Computed values

RPBE on rescaled rev-vdW-DF2 geometries predicts that subsurface interstitial H under the TiN(100) surface (1.4 H atoms/nm², most stable site 2.15 to 4.3 Å deep) (remark: the same calculation in rev-vdW-DF2 missed its lab check on pure metals; reference state: run without spin, though it may be magnetic) has an energy relative to the adsorbed state H* of 2.03 eV.
BEEF-vdW on rescaled rev-vdW-DF2 geometries predicts that interstitial H in the Mo(111) subsurface (H areal density 1.9 nm⁻², energetically preferred site between 2.15 and 4.3 Å deep) (remark: the same calculation in rev-vdW-DF2 missed its lab check on pure metals) has an energy relative to the adsorbed state H* of 1.11 eV.